DFT results

rev-vdW-DF2 predicts that adsorbed CH2CHCHCH on Mo(110) (remark: this method missed its lab check) has a formation energy relative to CH4(g) and H2(g) of 2.15 eV.

rev-vdW-DF2 gives an adlayer of Cp on Si-terminated C54-TiSi2(111) (1.82 nm² cell) (remark: the surface itself rearranges; at best metastable in rev-vdW-DF2) a φ (coverage 5.5 nm⁻²) of 4.30 eV and an average Bader charge per adsorbate at a coverage of 5.5 nm⁻² of -0.60 e.